Q: What does DFT-PBEsol give for GaAl<sub>3</sub>P<sub>2</sub>As<sub>2</sub> (Amm2, #38) (+1.6% strain applied along the [100] axis) (remark: doubtful)?
A: The relative permittivity ε<sub>r</sub> (electronic contribution, averaged over directions) is 9.679 and the n<sub>∞</sub> (orientational average) is 3.111.

Q: What does DFT-r2SCAN give for AgScSrTe<sub>3</sub> (Cmcm, #63) (remark: doubtful)?
A: The relative permittivity ε<sub>r</sub> (electronic contribution, averaged over directions) is 9.425 and the n<sub>∞</sub> (orientational average) is 3.070.

Task: estimate the DFT-PBEsol result for Mg<sub>2</sub>CsCl<sub>5</sub> (C2, #5).
Answer: relative permittivity ε<sub>r</sub> (electronic contribution, averaged over directions) 2.463 and n<sub>∞</sub> (orientational average) 1.569

Task: estimate the AM05 result for HfCs<sub>2</sub>BrI<sub>5</sub> (I4mm, #107).
Answer: relative permittivity ε<sub>r</sub> (electronic contribution, averaged over directions) 3.896, n<sub>∞</sub> (orientational average) 1.974 and birefringence n<sub>∥</sub> − n<sub>⊥</sub> relative to the optic axis -0.046

Task: estimate the DFT-r2SCAN result for Pb<sub>3</sub>BaSe<sub>4</sub> (Cmmm, #65) (in the BaPb<sub>3</sub>S<sub>4</sub> lattice) (remark: doubtful).
Answer: relative permittivity ε<sub>r</sub> (electronic contribution, averaged over directions) 12.82 and n<sub>∞</sub> (orientational average) 3.580

Task: estimate the DFT-r2SCAN result for Au<sub>2</sub>Mg<sub>2</sub>Cs<sub>2</sub>Se<sub>3</sub>S (Cm, #8).
Answer: relative permittivity ε<sub>r</sub> (electronic contribution, averaged over directions) 4.572 and n<sub>∞</sub> (orientational average) 2.138

Q: What does EV93 give for Be<sub>2</sub>Cs<sub>2</sub>Br<sub>5</sub>Cl (Cm, #8)?
A: The relative permittivity ε<sub>r</sub> (electronic contribution, averaged over directions) is 2.719 and the n<sub>∞</sub> (orientational average) is 1.649.

Task: estimate the r2SCAN+D3(BJ) result for NaScS<sub>2</sub> (R-3m, #166) (in the ScCuS<sub>2</sub> lattice).
Answer: relative permittivity ε<sub>r</sub> (electronic contribution, averaged over directions) 5.108, n<sub>∞</sub> (orientational average) 2.260 and birefringence n<sub>∥</sub> − n<sub>⊥</sub> relative to the optic axis -0.504

Task: estimate the r2SCAN+D3(BJ)-ATM result for SrCaBi2O6 (R3).
Answer: relative permittivity ε<sub>r</sub> (electronic contribution, averaged over directions) 4.575, n<sub>∞</sub> (orientational average) 2.139 and birefringence n<sub>∥</sub> − n<sub>⊥</sub> relative to the optic axis 0.025

Q: What does DFT-PBEsol give for CsRbMg$_{2}$Sb$_{2}$ (P4mm) (remark: doubtful)?
A: The relative permittivity ε<sub>r</sub> (electronic contribution, averaged over directions) is 7.821 and the n<sub>∞</sub> (orientational average) is 2.797.

Q: What does DFT-r2SCAN give for AlGaTe3 (Cc) (remark: doubtful)?
A: The relative permittivity ε<sub>r</sub> (electronic contribution, averaged over directions) is 8.001 and the n<sub>∞</sub> (orientational average) is 2.829.

Task: estimate the DFT-PBEsol result for Al<sub>2</sub>Ca<sub>3</sub>Se<sub>6</sub> (R3, #146).
Answer: relative permittivity ε<sub>r</sub> (electronic contribution, averaged over directions) 5.492 and n<sub>∞</sub> (orientational average) 2.344

Q: What does DFT-PBEsol give for Al<sub>2</sub>In<sub>2</sub>PAs<sub>3</sub> (Cm, #8) (in the Ga<sub>2</sub>Al<sub>2</sub>PAs<sub>3</sub> lattice) (remark: doubtful)?
A: The relative permittivity ε<sub>r</sub> (electronic contribution, averaged over directions) is 10.21 and the n<sub>∞</sub> (orientational average) is 3.195.

Task: estimate the DFT-r2SCAN result for NbTaAu<sub>6</sub>S<sub>8</sub> (P-4m2, #115) (remark: doubtful).
Answer: relative permittivity ε<sub>r</sub> (electronic contribution, averaged over directions) 6.707 and n<sub>∞</sub> (orientational average) 2.590

Q: What does DFT-r2SCAN give for Zr<sub>2</sub>HfMg<sub>3</sub>N<sub>6</sub> (C2/m, #12)?
A: The relative permittivity ε<sub>r</sub> (electronic contribution, averaged over directions) is 7.525 and the n<sub>∞</sub> (orientational average) is 2.743.

Q: What does DFT-r2SCAN give for CsVOBr4 (C2) (remark: doubtful)?
A: The relative permittivity ε<sub>r</sub> (electronic contribution, averaged over directions) is 3.696 and the n<sub>∞</sub> (orientational average) is 1.923.

Q: What does DFT-r2SCAN give for ZnInScSe<sub>3</sub> (Cmcm, #63)?
A: The relative permittivity ε<sub>r</sub> (electronic contribution, averaged over directions) is 8.811 and the n<sub>∞</sub> (orientational average) is 2.968.

Q: What does DFT (LDA) give for IrPbRbH<sub>6</sub> (P3m1, #156)?
A: The relative permittivity ε<sub>r</sub> (electronic contribution, averaged over directions) is 5.347, the n<sub>∞</sub> (orientational average) is 2.312 and the birefringence n<sub>∥</sub> − n<sub>⊥</sub> relative to the optic axis is -0.574.

Task: estimate the DFT-PBEsol result for Ag3Cl2At (Imm2) (remark: doubtful: it relaxed to a cell whose proportions differ from the given one's by over 8%).
Answer: relative permittivity ε<sub>r</sub> (electronic contribution, averaged over directions) 5.550 and n<sub>∞</sub> (orientational average) 2.356

Q: What does AK13 give for GaInCdSe<sub>2</sub>Te<sub>2</sub> (C2, #5) (at 4 GPa)?
A: The relative permittivity ε<sub>r</sub> (electronic contribution, averaged over directions) is 6.905 and the n<sub>∞</sub> (orientational average) is 2.628.

Task: estimate the DFT-PBEsol result for CuNaC<sub>2</sub> (P4/mmm, #123) (+2% biaxial strain in (110), no Poisson relaxation) (remark: doubtful).
Answer: relative permittivity ε<sub>r</sub> (electronic contribution, averaged over directions) 4.628 and n<sub>∞</sub> (orientational average) 2.151

Task: estimate the DFT-r2SCAN result for CaSb<sub>2</sub>TiO<sub>6</sub> (R3, #146).
Answer: relative permittivity ε<sub>r</sub> (electronic contribution, averaged over directions) 4.469, n<sub>∞</sub> (orientational average) 2.114 and birefringence n<sub>∥</sub> − n<sub>⊥</sub> relative to the optic axis -0.163

Q: What does r2SCAN+D3(BJ) give for CaHOF (Pmn2<sub>1</sub>, #31)?
A: The relative permittivity ε<sub>r</sub> (electronic contribution, averaged over directions) is 2.345 and the n<sub>∞</sub> (orientational average) is 1.531.

Q: What does EV93 give for chalcopyrite magnesium silicon arsenide (I-42d, #122) (+3.6% [001]/[100] shear strain)?
A: The relative permittivity ε<sub>r</sub> (electronic contribution, averaged over directions) is 8.971 and the n<sub>∞</sub> (orientational average) is 2.995.

Q: What does r2SCAN+D4 give for Mg2AlGa3O8 (R-3m) (+3% shear strain between [11-20] and [1-100])?
A: The relative permittivity ε<sub>r</sub> (electronic contribution, averaged over directions) is 3.302 and the n<sub>∞</sub> (orientational average) is 1.817.

Q: What does DFT-PBEsol give for BaSrHf3Se8 (Cm, no. 8) (remark: doubtful)?
A: The relative permittivity ε<sub>r</sub> (electronic contribution, averaged over directions) is 8.000 and the n<sub>∞</sub> (orientational average) is 2.829.

Task: estimate the DFT-PBEsol result for KNaCdTe2 (I-4m2) (remark: doubtful).
Answer: relative permittivity ε<sub>r</sub> (electronic contribution, averaged over directions) 6.714 and n<sub>∞</sub> (orientational average) 2.591

Q: What does DFT (LDA) give for zinc blende cadmium sulphide (F-43m, #216) (uniaxial ε_[111] = +2.4%, ε<sub>⊥</sub> = 0) (remark: doubtful)?
A: The relative permittivity ε<sub>r</sub> (electronic contribution, averaged over directions) is 6.702 and the n<sub>∞</sub> (orientational average) is 2.589.
Measurements on unstrained CdS (hawleyite, F-43m) find a refractive index of 2.5 (at 589 nm). Measurements on unstrained CdS (zincblende, F-43m) find an electronic permittivity of 5.27.

Q: What does DFT-r2SCAN give for Cs2NaInBr5Cl (I4mm)?
A: The relative permittivity ε<sub>r</sub> (electronic contribution, averaged over directions) is 3.046 and the n<sub>∞</sub> (orientational average) is 1.745.

Q: What does r2SCAN+D3(BJ)-ATM give for SrBaO<sub>4</sub> (Pmmm, #47) (superlattice period 1 + 1)?
A: The relative permittivity ε<sub>r</sub> (electronic contribution, averaged over directions) is 3.106 and the n<sub>∞</sub> (orientational average) is 1.762.

Task: estimate the DFT-r2SCAN result for BaO (barium monoxide) (F-43m, #216).
Answer: relative permittivity ε<sub>r</sub> (electronic contribution, averaged over directions) 3.542, n<sub>∞</sub> (orientational average) 1.882 and birefringence n<sub>∥</sub> − n<sub>⊥</sub> relative to the optic axis 0.000
Experiment gives BaO (Fm-3m) an electronic permittivity of 4 (298 K) and a refractive index of 1.98 (at 589.3 nm, 293 K).

Task: estimate the r2SCAN+D3(BJ)-ATM result for pyrochlore indium germanate.
Answer: relative permittivity ε<sub>r</sub> (electronic contribution, averaged over directions) 4.274, n<sub>∞</sub> (orientational average) 2.067 and birefringence n<sub>∥</sub> − n<sub>⊥</sub> relative to the optic axis 0.000